{"formula": "zinc monoxide (ZnO)", "case": "Cu replacing Zn (Cu_Zn), charge 0, spin 1/2, about Cs symmetry, nucleus: Zn with 4 O at 1.97 Å, 3.23 Å from the atom with the most spin", "xc": "HSE", "remark": "its structure isn't quite that of the measured centre", "quadrupole coupling eQVzz/h of ⁶⁷Zn [MHz]": 1.16, "field-gradient asymmetry η": 0.13, "net spin on the atom (in its Voronoi cell) [electrons]": 0.002, "net p spin on the atom (in its PAW sphere) [electrons]": 0.001, "net d spin on the atom (in its PAW sphere) [electrons]": 0.001}